r2SCAN predicts that Sb on Si's site near the interface of nitrided SiO2 on the polar faces of 4H-SiC (nitrided SiO₂/4H-SiC interface 1 (Si face, (0001)), 3.1 Å into the 4H-SiC) (remark: one site in one model; shallow levels aren't counted) has a favoured charge state with the Fermi energy at the 4H-SiC VBM of 1 e and a stable defect charge in the n-type limit (E_F = E_CBM) of 4H-SiC of 0.00 e.